First-principles data

crystal & space group & system & theory & remark & result & experimental value \\
\hline
CuInSe2 & P-4m2 & - & PBEsol & - & reflectance (589 nm) 28.59 %; n at 589 nm 2.900; k at 589 nm 1.017; n at 193 nm 1.946; k at 193 nm 1.911 & CuInSe2 (chalcopyrite, I-42d): refractive index 2.7 (at 1400 nm, 300 K) \\
GeI$_{2}$ (germanium diiodide) & R-3m & 2D form, 3-layer slab & HSE06 & - & average electron effective mass 0.22 m_e & - \\
Hf$_{2}$Co$_{2}$Zn & Immm & (010) facet, film 10.3 angstroms in thickness & r²SCAN & - & specific surface energy 2.2 J/m2 & - \\
L12 TbTl$_{3}$ & - & - & PBEsol & not the ground state & magnetic moment per atom 1.4 μB/atom & - \\
Ta$_{2}$Rh$_{3}$ & Fdd2 & - & r2SCAN+SOC & - & average volume per atom 15 Å3/atom & - \\
NbRhCoGa & F-43m & (110) facet, film 6.4 angstroms in thickness & HSE06 & doubtful: it includes the strain energy of another functional's geometry & specific surface energy 2.4 J/m2 & - \\
Ca$_{2}$Pt$_{4}$Zn$_{3}$Sn & P-4m2 & $\mathrm{V_{Zn}}^{0}$ (8-fold site), 30-atom supercell & r2SCAN+SOC & - & density of states within about 0.4 eV of the Fermi energy 0.342 states/eV per atom & - \\
Y$_{3}$PSb$_{2}$ & I4/mmm & (100) facet, film 10.5 angstroms in thickness & LDA & doubtful: it includes the strain energy of another functional's geometry & specific surface energy 1.3 J/m2 & - \\
Ca$_{2}$W$_{2}$N$_{5}$ & C2/m & (001) facet, film 17.1 angstroms in thickness & PBEsol & - & specific surface energy 0.8 J/m2 & - \\
LaBrI$_{2}$ & - & $\mathrm{S_{Br}}$ in a sheet, 1 out of 8 & PBEsol+D3(BJ) & - & total spin magnetic moment of the cell 1 μ_B; max. atomic spin moment m$_{s}$ 0.665 μ_B & - \\
TiNi3Zn2 & P4/mmm & (101) surface, 10.5 Å film & MACE-MPA-0 (machine-learned potential) & - & specific surface energy 1.8 J/m2 & - \\
L12 TiAl3 & Pm-3m & Mo substituting for Ti, 1 in 8 & optPBE-vdW & - & density of states within about 0.4 eV of the Fermi energy 0.602 states/eV per atom & - \\
MgRuO$_{4}$ & - & slab cut parallel to the (001) plane, around 10 Å in thickness, indices relative to the ordered structure's axes, outermost O exchanged for S & r²SCAN & - & magnetic moment per atom 0.3 μB/atom & - \\
La$_{4}$AgAl & P4/mmm & $\mathrm{Ag_{La}}^{0}$ (next to 4 Ag, 1 Al and 9 La), 24-atom supercell & PBEsol & - & density of states within about 0.4 eV of the Fermi energy 1.039 states/eV per atom & - \\
Ca$_{3}$PdZn$_{8}$ & C2/m & $\mathrm{Na_{Ca}}$ (16-fold site), 1 out of 9 & r2SCAN+SOC & - & density of states within about 0.4 eV of the Fermi energy 0.387 states/eV per atom & - \\
Pt$_{2}$NiCu$_{5}$ & Pmmm & $\mathrm{V_{Cu}}^{0}$ (site 3 of 4), 32-atom supercell & HSE06 & - & density of states within about 0.4 eV of the Fermi energy 0.371 states/eV per atom & - \\
MnCo$_{2}$Al & - & slab cut parallel to the (110) plane, slab thickness of about 10 Å & r²SCAN & - & E$_{vac}$ − E$_{F}$ 4.8 eV & - \\
stillwellite-type strontium borophosphate & - & - & TM & doubtful: it includes the strain energy of another functional's geometry & ΔE$_{f}$ -2.8 eV atom⁻¹ & - \\
Cu$_{3}$SbTe$_{4}$ & Fmm2 & - & AM05 & - & density of states within about 0.4 eV of the Fermi energy 0.387 states/eV per atom & - \\
HfNb3Mo2N6 & P3m1 & O substituting for N (site 5 of 6), 16.7% O & HISS & - & density of states within about 0.4 eV of the Fermi energy 0.303 states/eV per atom & - \\
BaPt$_{4}$Si$_{4}$ & - & slab cut parallel to the (100) plane, around 13 Å in thickness, indices relative to the ordered structure's axes, outermost Pt exchanged for Ir & HISS+SOC & doubtful & E$_{vac}$ − E$_{F}$ 4.0 eV & - \\
Fe$_{2}$Ir & Cmcm & - & PBEsol & not the ground state; doubtful; without LO-TO splitting & highest optical phonon frequency at Γ 298 1/cm & - \\
Zr$_{3}$Au & P4/mmm & - & r²SCAN & - & ΔE$_{f}$ -0.3 eV atom⁻¹ & - \\
V$_{8}$Zn & I4/mmm & $\mathrm{Vac_{V}}^{0}$ (next to 12 V and 2 Zn), 27-atom supercell & LDA & - & density of states within about 0.4 eV of the Fermi energy 1.329 states/eV per atom & - \\
Ta2NbIr & P42/mmc & neutral Ta-on-Ir antisite, 32-atom cell & PBEsol & - & density of states within about 0.4 eV of the Fermi energy 0.659 states/eV per atom & - \\
ZnAl$_{2}$SiAs$_{4}$ & I-42m & - & r²SCAN & - & ΔE$_{f}$ -0.5 eV atom⁻¹ & - \\
PtTeSe$_{4}$ & P-1 & 2D form, 2-layer slab & rVV10 & doubtful & directional harmonic mean hole mass ⟨1/m$_{h}$*⟩⁻¹ 0.567 m_e & - \\
Sr$_{3}$Al$_{2}$SnGe & Imm2 & (100) facet, film 8.7 angstroms in thickness & PBEsol & - & E$_{vac}$ − E$_{F}$ 3.3 eV & - \\
Rh6CuAl5 & Cmmm & (010) surface, 6.3 Å film & PBEsol & - & density of states within about 0.2 eV of the Fermi energy 0.624 states/eV per atom & - \\
In$_{2}$Al$_{3}$P$_{4}$Sb & R3m & (11-20) facet, film 8.2 angstroms in thickness & TASK & - & theoretical direct gap E$_{g}$,dir 2.067 eV & - \\
TaV$_{2}$Ge$_{6}$ & C222 & (001) facet, film 6.6 angstroms in thickness & r²SCAN & - & specific surface energy 1.5 J/m2 & - \\
KAgF3 & Pnma & - & r²SCAN & - & density of states within about 0.4 eV of the Fermi energy 0.286 states/eV per atom & - \\